Calculated properties

Q: What does DFT (r2SCAN) give for Ca2MgTe3 in P-3m1?
A: The min. optical phonon freq. at Γ (imag. as negative) is 64.83 cm⁻¹, the average electronic part of the relative permittivity is 6.352, the long-wavelength refractive index n∞ averaged over polarisation directions is 2.520 and the optical birefringence (extraordinary minus ordinary) is 0.006.

Task: estimate the CAM-B3LYP result for CdHgZn5O7 in R3m, no. 160.
Answer: calculated smallest valence-to-conduction band gap at the same k-point 3.863 eV

Task: estimate the DFT (r2SCAN) result for HgZn3OTe3 in R3m, no. 160.
Answer: calculated density 6.414 g/cm³, ⟨dNN⟩ 2.426 angstrom, a 4.186 angstrom, unit-cell edge length c 40.71 angstrom and ⟨d⟩ from the O site to its 4 NNs 2.309 angstrom

Task: estimate the DFT (PBEsol) result for Ba2Pd in I4/mmm, no. 139.
Answer: shear modulus (VRH average) 7.90 GPa, E_VRH 20.95 GPa, elastic constant C11 46.65 GPa, elastic constant C12 12.33 GPa, elastic constant C13 9.01 GPa and elastic constant C33 30.35 GPa

Task: estimate the AM05 result for Ti2AgAl3 in Cmmm, no. 65 (+0.75% equibiaxial strain in (010)).
Answer: average DOS within approximately ±0.2 eV of the Fermi level 0.513 states/eV per atom

Task: estimate the r²SCAN+D3(BJ)-ATM result for HfTi2SiC4 in P3m1, no. 156 (+0.8% equibiaxial strain in (0001)) (remark: doubtful).
Answer: average electronic part of the relative permittivity 14.22 and long-wavelength refractive index n∞ averaged over polarisation directions 3.771

Q: What does r²SCAN-L give for Co2Zn2Ge in P-3m1, no. 164 (remark: doubtful: the average over energy may be far from the value at the Fermi level itself, and can even change the other way)?
A: The average DOS within approximately ±0.2 eV of the Fermi level is 0.642 states/eV per atom.

Q: What does hybrid DFT (HSE06) give for 3R-silver gallate (-2% equibiaxial strain in (0001))?
A: The calculated smallest valence-to-conduction band gap at the same k-point is 3.373 eV.
Experiment gives unstrained AgGaO2 (β, cristobalite structure, Pna21) a band gap of 2.18 eV.

Task: estimate the DFT (r2SCAN) result for LaScGa2 in P4/mmm, no. 123.
Answer: E_f -0.65 eV atom⁻¹

Task: estimate the DFT (r2SCAN) result for Ga2ScAsS3 in Cm.
Answer: calculated energy band gap 1.26 eV

Task: estimate the DFT (r2SCAN) result for HgGaAlTe2SSe in P1, no. 1.
Answer: directional harmonic mean hole mass ⟨1/mh*⟩⁻¹ 0.326 m_e, maximum zone-centre phonon frequency ω_max of the modelled cell 416.3 cm⁻¹ and mixing energy relative to HgGaAlS3Se and HgGaAlTe3Se in the P1 structure 12.47 meV/atom

Q: What does PET-OMat-S (machine-learned potential) give for RuRh2Al4 in Cmmm, no. 65 (remark: without LO-TO splitting)?
A: The highest optical phonon frequency at Γ is 363 cm⁻¹.

Q: What does optPBE-vdW give for Mo2PtRh in I4/mmm?
A: The atomic volume is 15.2 Å³/atom.

Q: What does r²SCAN+SOC give for PtIr2Cu3 in P-6m2, no. 187 ((0001) biaxial strain, ε∥ = +2.25%, ε⊥ = 0)?
A: The average DOS within approximately ±0.2 eV of the Fermi level is 1.032 states/eV per atom, the strain energy is 24.32 meV/atom and the mean biaxial stress (tension positive) is 11.89 GPa.

Q: What does DFT (PBEsol) give for rock-salt indium monophosphide in Fm-3m, no. 225?
A: The average DOS within approximately ±0.2 eV of the Fermi level is 0.531 states/eV per atom and the avg. Fermi velocity vF is 7.511 10⁵ m/s.

Task: estimate the DFT (r2SCAN) result for Y3Ru2In in P4/mmm.
Answer: E_f -0.47 eV atom⁻¹

Task: estimate the hybrid DFT (HSE06) result for MgCd2O3 in P-3m1, no. 164.
Answer: calculated smallest valence-to-conduction band gap at the same k-point 2.071 eV

Q: What does DFT (r2SCAN) give for ScGaAlN3 in I4mm (+4.5% biaxial strain in the (110) plane)?
A: The strain energy is 41.79 meV/atom and the mean biaxial stress (tension positive) is 13.24 GPa.

Q: What does DFT (r2SCAN) give for monoclinic calcium dicarbide-II?
A: The ⟨d⟩ from the Ca site to its 10 NNs is 2.790 angstrom.

Task: estimate the hybrid DFT (HSE06) result for ordered Sc0.5In0.25Ga0.25N in Pm, no. 6.
Answer: calculated smallest valence-to-conduction band gap at the same k-point 2.766 eV

Q: What does DFT (PBEsol) give for MgZnGe in F-43m, no. 216 (remark: without LO-TO splitting)?
A: The highest optical phonon frequency at Γ is 233 cm⁻¹.

Task: estimate the DFT (PBEsol) result for Na3ZnF6 in C2/m, no. 12 (remark: without LO-TO splitting).
Answer: highest optical phonon frequency at Γ 453 cm⁻¹

Task: estimate the DFT (r2SCAN) result for CdYZn4 in P6/mmm, no. 191.
Answer: average DOS within approximately ±0.2 eV of the Fermi level 0.440 states/eV per atom, direction-averaged Drude plasma frequency 5.847 eV, intraband plasma frequency ωp (E ∥ ab) 5.981 eV, ħω_p,c 5.569 eV, direction-averaged resistivity scaling figure of merit (ρ0λ) 11.19 10⁻¹⁶ Ω m² and bulk resistivity × MFP, basal plane 10.75 10⁻¹⁶ Ω m²

Q: What does DFT (r2SCAN) give for ordered Mg0.75Zn0.25Au in P4/mmm, no. 123?
A: The E_f is -0.52 eV atom⁻¹.

Q: What does DFT (r2SCAN) give for Cs2NaInF6 in Fm-3m, no. 225?
A: The E_f is -3.02 eV atom⁻¹.

Q: What does MACE-MPA-0+D3(BJ) (machine-learned potential) give for ordered In2Si1.5Ge0.5O7 in P1, no. 1?
A: The E_f is -2.31 eV atom⁻¹.

Q: What does hybrid DFT (HSE06) give for ordered GaP0.5As0.5 in P3m1, no. 156 ([11-20], [1-100] shear strain component = +3.38%)?
A: The min. optical phonon freq. at Γ (imag. as negative) is 42.84 cm⁻¹.

Q: What does optB88-vdW give for Mg3VO4 in P2/c (-3.6% biaxial strain in the (100) plane)?
A: The largest atomic spin magnetic moment is 2.167 μ_B.

Q: What does PET-OMAD-S (machine-learned potential) give for LuGaB2O6 in R-3, no. 148?
A: The vt (polycrystal) is 3.381 km/s and the elastic Debye temperature θD is 521.5 K.

Task: estimate the BLYP result for Na2WOCl5 in I4mm, no. 107 (remark: doubtful: it includes the strain energy of another functional's geometry).
Answer: E_f -1.58 eV atom⁻¹

Task: estimate the DFT (PBEsol) result for BaZrO3 in I4/mcm (+1.5% shear strain between [110] and [001]).
Answer: low-frequency dielectric constant 55.0
As measured, unstrained BaZrO3 (Pm-3m) has a static permittivity of 43 (ceramic, at 1 MHz).

Q: What does AM05 give for HfPd in Cmcm?
A: The average DOS within approximately ±0.2 eV of the Fermi level is 0.675 states/eV per atom and the avg. Fermi velocity vF is 3.064 10⁵ m/s.